Calculated properties

| formula | case | functional | remark | quadrupole coupling C_Q of ⁶⁷Zn [MHz] | field-gradient asymmetry η |
|---|---|---|---|---|---|
| amorphous InGaZnO4 | Zn atom (with a share of the trapped electrons; neighbours O at 2.00, 2.02 and 2.05 Å; nearest metal Zn at 2.51 Å; 1.75 Å from the defect) at an O vacancy (charge 0; the missing O was bonded to 1 Ga and 3 Zn; nearest metals Zn at 1.7 Å, Zn at 1.8 Å, Ga at 1.8 Å, Zn at 2.6 Å and In at 3.4 Å) | r2SCAN | such values missed their lab check; a learned potential made the glass | -12.7 | 0.75 |